Formula  System  Functional  Nearest-neighbour Mo–S distance, charge state +3 [Å]  Nearest-neighbour Mo–S distance, charge state +2 [Å]  Nearest-neighbour Mo–S distance, charge state +1 [Å]  Nearest-neighbour Mo–S distance, charge state 0 [Å]
wurtzite CdS  molybdenum interstitial defect  HSE06  2.58  2.61  2.49  2.45